First-principles data

| crystal | space group | functional | remark | result |
|---|---|---|---|---|
| SrLaMgTaO6 | Pc | r2SCAN | signs depend on the cell's orientation | 42 component of the linear electro-optic tensor r -4.43 pm/V; 23 component of the linear electro-optic tensor r -4.30 pm/V; 13 component of the linear electro-optic tensor r 3.51 pm/V; 51 component of the linear electro-optic tensor r 3.01 pm/V; 11 component of the linear electro-optic tensor r -1.73 pm/V; 31 component of the linear electro-optic tensor r 1.40 pm/V |
| Pd$_{3}$Bi$_{2}$S$_{2}$ | C2/m, monoclinic | HSE06 + spin-orbit coupling | - | undoped Seebeck coefficient along the best-conducting direction at 300 K -2 uV/K; undoped Seebeck coefficient along the best-conducting direction at 600 K -6 uV/K; undoped Seebeck coefficient along the best-conducting direction at 900 K -9 uV/K; 300 K undoped thermopower along the axis of second-highest σ -9 uV/K; 600 K undoped thermopower along the axis of second-highest σ -15 uV/K; 900 K undoped thermopower along the axis of second-highest σ -18 uV/K |